Compound, Symmetry, System, Theory, Result, expt.
Pb3ZrTi2S9, P-3m1, -, MACE-MPA-0 (machine-learned potential), lowest optical phonon frequency at Γ (imaginary shown as negative) -126.1 cm-1, -
BaSrTi2O6 (BST50), #25, P = 3 GPa, DFT (PBEsol), lowest optical phonon frequency at Γ (imaginary shown as negative) -35.27 cm-1; mean high-frequency relative permittivity 6.402; directionally averaged long-wavelength refractive index 2.530, "Ba0.5Sr0.5TiO3 (alloy, Pm-3m): electronic permittivity = 5.43 (298 K, square of refractive index, film deposited at 25% OMR, refractive index squared), refractive index = 2.37 (film, at 600 nm, 298 K)"
PbZnGeSe4, #82, -, DFT (r2SCAN), V/N 29.8 Å³ per atom, -
MnFeNi6, #123, +2% isotropic strain within the (001) plane, WC, net spin moment 1.24 μB/atom, -